{"formula": "AlN (wurtzite), Sc content 4.17% of cation sites", "case": "zero external stress, random alloy modelled by one Al46Sc2N48 SQS", "xc": "r2SCAN+rVV10", "average Z*_Born(Al) for directions perpendicular to c [e]": 2.54, "mean Z*_∥(Al), parallel to c [e]": 2.69, "average Z*_Born(Sc) for directions perpendicular to c [e]": 2.94, "mean Z*_∥(Sc), parallel to c [e]": 3.14, "average Z*_Born(N) for directions perpendicular to c [e]": -2.56, "mean Z*_∥(N), parallel to c [e]": -2.71}
{"formula": "wz-AlN:Ca,Zr with 8.33% Ca and 8.33% Zr as percentages of all cation sites", "case": "(0001) film, +1% biaxial strain, one Al40Ca4Zr4N48 SQS", "xc": "r2SCAN+rVV10", "average Z*_Born(Al) for directions perpendicular to c [e]": 2.58, "mean Z*_∥(Al), parallel to c [e]": 2.73, "average Z*_Born(Ca) for directions perpendicular to c [e]": 2.14, "mean Z*_∥(Ca), parallel to c [e]": 2.34, "average Z*_Born(Zr) for directions perpendicular to c [e]": 3.82, "mean Z*_∥(Zr), parallel to c [e]": 4.26}
{"formula": "wurtzite AlN doped with O (6.25% of anion sites), charge-compensated by cation vacancies (2.08% of cation sites)", "case": "(0001) film under +3% biaxial epitaxial strain, Al47N45O3 cell", "xc": "r2SCAN+rVV10", "average Z*_Born(Al) for directions perpendicular to c [e]": 2.54, "mean Z*_∥(Al), parallel to c [e]": 2.72, "average Z*_Born(N) for directions perpendicular to c [e]": -2.52, "mean Z*_∥(N), parallel to c [e]": -2.67, "average Z*_Born(O) for directions perpendicular to c [e]": -2.01, "mean Z*_∥(O), parallel to c [e]": -2.58}
{"formula": "wz-AlN:Sr,Zr with 12.5% Sr and 12.5% Zr as percentages of all cation sites", "case": "zero external stress, random alloy modelled by one Al36Sr6Zr6N48 SQS", "xc": "r2SCAN+rVV10", "average Z*_Born(Al) for directions perpendicular to c [e]": 2.63, "mean Z*_∥(Al), parallel to c [e]": 2.73, "average Z*_Born(Zr) for directions perpendicular to c [e]": 3.80, "mean Z*_∥(Zr), parallel to c [e]": 4.05, "average Z*_Born(Sr) for directions perpendicular to c [e]": 2.28, "mean Z*_∥(Sr), parallel to c [e]": 2.29}